crystal  symmetry  case  functional  remark  result
monoclinic hafnium oxide  P21/c, monoclinic  Ti-Zr pair (Ti_Hf–Zr_Hf), q = +1, S = 1/2, approximately C1 symmetry  DD-PBE0 on HSE06 geometries  -  spin population summed over all Hf atoms -0.02 electrons; spin population summed over all O atoms 1.06 electrons; spin population summed over all Ti atoms -0.04 electrons; spin population summed over all Zr atoms -0.01 electrons
HZO  Pc, monoclinic  Ta-Y pair (Ta_Hf–Y_Hf), polar orthorhombic phase, alternating Hf/Zr (001) layers, charge state +1, S = 1/2, approximately C1 symmetry  PBEsol on HSE06 geometries  a lower, rearranged state exists  spin population summed over all Hf atoms -0.02 electrons; spin population summed over all O atoms 1.03 electrons; spin population summed over all Ta atoms 0.00 electrons; spin population summed over all Y atoms 0.00 electrons; spin population summed over all Zr atoms -0.01 electrons